Task: estimate the r2SCAN result for Rb2LiPO4 (Cmc2_1) (remark: signs depend on the cell's orientation).
Answer: ions' part of the Pockels coefficient (r33) 0.88 pm/V, ions' part of the Pockels coefficient (r51) -0.76 pm/V, ions' part of the Pockels coefficient (r13) -0.75 pm/V, ions' part of the Pockels coefficient (r42) 0.15 pm/V and ions' part of the Pockels coefficient (r23) -0.04 pm/V

Task: estimate the PBEsol+U result for double perovskite Ba2NiMoO6 (Fm-3m).
Answer: electronic permittivity 5.51, ionic permittivity 17.1, refractive index 2.35, birefringence 0.000, reflectance below the gap 0.162 and electronic polarisability 18.5 Å³ per formula unit

Q: What does r2SCAN give for Fe2SeS3 (Pm) (at 300 K)?
A: The median free path (heat carriers) is 54 nm, the median speed (heat carriers) is 3.9 km/s and the median lifetime (heat carriers) is 13 ps.

Q: What does r²SCAN+SOC give for conduction electrons in magnesium gallium telluride (MgGa2Te4) (I-4)?
A: The highest power factor over relaxation time (300 K) is 9.2 ×10¹⁰ W/(m K² s), the highest power factor over relaxation time (600 K) is 31 ×10¹⁰ W/(m K² s) and the highest power factor over relaxation time (900 K) is 54 ×10¹⁰ W/(m K² s).

Task: estimate the r²SCAN+U result for calcium iron oxide (Ca2Fe9O13) (C2/m).
Answer: formation energy -1.86 eV/atom

Task: estimate the r2SCAN result for BiIn2SbO8 (Cmmm).
Answer: isochoric specific heat at 298 K 0.333 J/(g K)

Task: estimate the r²SCAN+rVV10 result for InGaSeS (P-3m1).
Answer: rms displacement along one axis at 298 K (In) 0.120 Å, rms displacement along one axis at 298 K (Ga) 0.118 Å, rms displacement along one axis at 298 K (Se) 0.113 Å and rms displacement along one axis at 298 K (S) 0.119 Å

Task: estimate the r2SCAN result for BaPt(BO3)2 (R-3).
Answer: rms displacement at 298 K (O, c) 0.108 Å and rms displacement at 298 K (O, perpendicular to c) 0.081 Å